Computed values

| crystal | symmetry | functional | formation energy [eV per atom] |
|---|---|---|---|
| Hf1 O8 Si1 Sn2 | Pm, no. 6 | GGA-PBEsol | -2.34 |
| As6 Ga5 Sb1 | P31m, no. 157 | PET-MAD-S 1.6 (machine-learned potential) | -0.22 |